F-43m SiGe(110) on C2/m Zn2V2O7(021) was studied in r2SCAN+rVV10, where its work of separation equals 1.78 J/m², its shortest distance across equals 1.65 Å and its interface dipole equals -0.421 eV.

Within r2SCAN+rVV10, hexagonal MoSe2(0001) covered by tetragonal Cu2HgSiTe4(110) is found to have a work of separation of 0.236 J/m², a shortest distance across of 2.44 Å and an interface dipole of 0.430 eV.

Within r2SCAN+rVV10 with HSE06 band edges, fluorite CaF2(111) on rhombohedral Sb2Te3(0001), lattice match 2 is found to have a valence offset (film less substrate) of -5.01 eV and a conduction offset (film less substrate) of 4.27 eV.

Within r2SCAN+rVV10 with HSE06 band edges, tetragonal ZnF2(100) on hexagonal BeO(11-20) is found to have a valence offset (film less substrate) of -1.72 eV and a conduction offset (film less substrate) of -5.16 eV.

Within r2SCAN+rVV10 with HSE06 band edges, cubic InP(110) on pyrochlore Gd2Ti2O7(110) (remark: 4f levels left out) is found to have a valence offset (film less substrate) of 2.57 eV and a conduction offset (film less substrate) of -0.541 eV.

the Hg0.625Zn0.375S0.8125Te0.1875/ZnCdSe (Zn content 81.25%) heterojunction on a (110) Zn0.0625Cd0.9375S substrate was studied in HSE06 + SOC, where its electron barrier from the first layer into the second equals 0.785 eV, its hole barrier from the first layer into the second equals 0.233 eV, its calculated first layer's gap equals 0.887 eV and its calculated second layer's gap equals 1.91 eV.

cubic BaF2(111) covered by bcc W(110), lattice match 2 was studied in r2SCAN+rVV10 (remark: this method failed a lab check: work of separation), where its work of separation equals 0.757 J/m².

Sc2Mg2Pt (space group I4/mmm) was studied in r2SCAN, where its energy of formation equals -0.56 eV/atom.

Within r2SCAN+rVV10, a TiN(001)/Mg2SiO4(100) stack (remark: this method failed a lab check: a work of adhesion's change between two substrates) is found to have a work of separation of 1.32 J/m², a work of adhesion (at most twice the metal's surface energy) of 1.32 J/m² and a contact angle of 105 degrees.

Within r2SCAN, cubic ZrTa3Re4 (space group Im-3m, #229) is found to have a shear modulus of 130 GPa and a Young's modulus of 336 GPa.

Within r2SCAN, the Cu host with Cl solute at T = 550 K is found to have a free energy of segregation to grain boundaries of -1.09 eV, a segregation energy at the deepest site of -1.34 eV and a volume added per dissolved atom of 8.57 Å³.

Within r2SCAN+rVV10 with HSE06 band edges, Pm-3m KMgF3(100) on Pm-3m SrTiO3(100) is found to have a valence offset (film less substrate) of -3.92 eV and a conduction offset (film less substrate) of 2.55 eV.